DFT results

Formula & Space group & Method & Remark & Result \\
\hline
HfRhSi & #189 & LAK & - & formation energy -1.04 eV atom⁻¹ \\
Mn2Cu3Ni3 & #115 & PBE & doubtful & electronic DOS in a window of about ±0.2 eV centered on the Fermi energy 0.273 states/eV per atom; DOS spin polarization near E_F 49.40 % \\